Calculated properties

Formula; Space group; Functional; VRH shear modulus G [GPa]; VRH Young's modulus [GPa]; ν (Hill average); vL (polycrystal) [km/s]; Polycrystalline transverse sound velocity [km/s]; Debye temperature from elastic constants [K]
Li2ScBiS4; C2/m; PET-OMat-S+D3(BJ) (machine-learned potential); 35.60; 88.14; 0.238; 4.872; 2.857; 354.3